Within DFT (PBEsol), the (110) surface of IrCoCdSi in P4mm (8.0 Å film) is found to have a magnetization M of 0.17 μ_B/atom. The (101) surface of As₂Fe₂K in No. 139 (film 7.1 angstroms in thickness) was studied in DFT (PBEsol), where its magnetization M equals 0.62 μ_B/atom. FeMnSSe in No. 160 was studied in HSE06 hybrid DFT, where its magnetization M equals 1.25 μ_B/atom. Within DFT (PBE), the (010) surface of Fe3Pd in Cmmm (6.3 Å film) is found to have a magnetization M of 2.17 μ_B/atom. Within r2SCAN meta-GGA, CaNi2O4 in I41/a is found to have a magnetization M of 0.29 μ_B/atom. Within DFT (PBEsol), the (110) surface of CoRuTaTi in No. 99 (film 6.4 angstroms in thickness) is found to have a magnetization M of 0.07 μ_B/atom. The (100) surface of As₂CaCoNi in No. 119 (film 6.0 angstroms in thickness) was studied in DFT (PBEsol), where its magnetization M equals 0.00 μ_B/atom. Within DFT (PBE), the (100) surface of SrCoNiAs2 in I-4m2 (8.1 Å film) is found to have a magnetization M of 0.08 μ_B/atom. The (10-10) surface of PdCo2 in P63/mmc (14.5 Å film) was studied in DFT (PBE), where its magnetization M equals 1.38 μ_B/atom. The (110) surface of FeMnNi in No. 47 (film 8.0 angstroms in thickness) was studied in r2SCAN meta-GGA, where its magnetization M equals 2.25 μ_B/atom. Within DFT (PBE), the (101) surface of anti-ThCr2Si2-type BiCe₂O₂ in No. 139 (film 3.9 angstroms in thickness) is found to have a magnetization M of 0.25 μ_B/atom. Within DFT-LDA, Ba₂MnO₃ in No. 15 (remark: not the ground state) is found to have a magnetization M of 0.83 μ_B/atom.